GGA-PBEsol run on In5PBi2Sb2 in C2/m finished: volume per atom = 27.0 Å³/atom
LDA run on MgCa2S3 in Immm, no. 71 finished: volume per atom = 20.0 Å³/atom
r2SCAN+D3(BJ) run on H2ScBr5 in P1 finished: volume per atom = 25.6 Å³/atom
r²SCAN run on Be3ZnO4 in I-42m, no. 121 finished: volume per atom = 8.0 Å³/atom
HSE run on Ba3OSe2 in P-3m1, no. 164 finished: volume per atom = 30.5 Å³/atom
MACE-MPA-0 (machine-learned potential) run on ordered Sr0.5Ca1.5Si0.5Ge0.5O4 in C2, no. 5 finished: volume per atom = 14.6 Å³/atom
GGA-PBEsol run on YCuSe2 in R-3m, no. 166 finished: volume per atom = 28.2 Å³/atom
LDA run on Pb5GeTe6 in C2/m, no. 12 finished: volume per atom = 31.7 Å³/atom